| Crystal | Method | Remark | Mo-C distance in the transition state (breaking bond) [Å] | Magnitude of the transition state's imaginary frequency (rigid slab) [cm-1] | Net Bader charge on the adsorbate in the transition state [e] | Zero-point correction to the forward barrier [eV] |
|---|---|---|---|---|---|---|
| MoO(C2H4)Cl2(ads) → MoOCl2(ads) + C2H4(ads) on Mo(110) | rev-vdW-DF2 | further bonds break past the saddle | 2.73 | 116 | -2.16 | -0.02 |